Simulation summary

Task: estimate the r2SCAN+rVV10+SOC result for Sb₂S₂Se (space group R-3m, rhombohedral).
Answer: volume 25.3 Å³/atom

Task: estimate the LDA result for Sn5GeSi3C (space group Cm) (at 1.5 GPa).
Answer: volume 23.9 Å³/atom

Task: estimate the HISS result for Al₃CoPt₂ (space group P4/mmm, tetragonal) (uniaxial strain ε = -1.5% along [110]).
Answer: volume 13.0 Å³/atom

Q: What does HSE06 give for Ni₆VTa (space group Cmmm, orthorhombic)?
A: The volume is 11.4 Å³/atom.

Task: estimate the PET-OMAD-S (machine-learned potential) result for Cs2RbTlCl4 (space group I4/mmm) (-1% uniaxial strain along [001]).
Answer: volume 37.0 Å³/atom

Q: What does r2SCAN+rVV10 give for ordered WSe₁.₅Te₀.₅ (space group P3m1, trigonal) (biaxial ε∥ = -3%, (0001) plane)?
A: The volume is 20.8 Å³/atom.

Q: What does optPBE-vdW give for Sn₄S₂SeTe (space group C2/m, monoclinic)?
A: The volume is 28.1 Å³/atom.

Task: estimate the PBEsol result for ZnPdRhCa₂ (space group Cm, monoclinic).
Answer: volume 20.1 Å³/atom

Q: What does MS-PBEl give for ordered Sn₀.₂₅Si₀.₇₅ (space group P-4m2, tetragonal)?
A: The volume is 23.6 Å³/atom.

Task: estimate the MACE-MPA-0 (machine-learned potential) result for La₂BaO₄ (space group Cmcm, orthorhombic).
Answer: volume 18.6 Å³/atom

Task: estimate the r2SCAN+SOC result for GaZn₂La₃ (space group P4/mmm, tetragonal).
Answer: volume 26.6 Å³/atom

Q: What does r2SCAN give for CsCuS (space group Cmcm) (-1.2% uniaxial strain along [010])?
A: The volume is 33.7 Å³/atom.